Computed values

ordered Sc0.5In0.5N (P4/nmm) / HSE06 / lowest optical phonon frequency at Γ (imaginary shown as negative): 119.7 cm^-1
Ag2CuAl3 (P3m1) / rMS-RPBEl / near-Fermi-level density of states (DOS, window half-width ≈ 0.2 eV): 0.289 states/eV per atom
SrPdTe (I41md) / r2SCAN (remark: doubtful: the gap is so narrow that the bands may be inverted) / CBM effective mass: 0.81 m_e
CuCNO (P6_3mc) / PBEsol (remark: doubtful: two programs disagree under PBEsol) / lowest optical phonon frequency at Γ (imaginary shown as negative): -86.02 cm^-1